Calculated properties

1. wurtzite aluminum nitride, Si–N complex (Si_Al–N_i), charge -1, spin 1/2, about C1 symmetry, nucleus: Al with 5 N at 1.92 to 2.08 Å, 2.94 Å from the atom with the most spin: HSE06 hybrid DFT (remark: this charge is never the stable one; the isotropic part lacks core polarization) ²⁷Al isotropic hyperfine coupling constant 27.6 MHz, axial part b of the aluminum-27 hyperfine interaction (A∥ = A_iso + 2b) 1.37 MHz
2. α-alumina in R-3c, rhombohedral, Si–Si complex (Si_Al–Si_Al), charge -1, spin 1/2, about C3 symmetry, nucleus: Al with 6 O at 1.84 to 2.01 Å, 4.37 Å from the atom with the most spin, mean of 3 alike: PBEsol on HSE06 geometries (remark: this charge is never the stable one; the isotropic part lacks core polarization) ²⁷Al isotropic hyperfine coupling constant 12.1 MHz, axial part b of the aluminum-27 hyperfine interaction (A∥ = A_iso + 2b) 0.69 MHz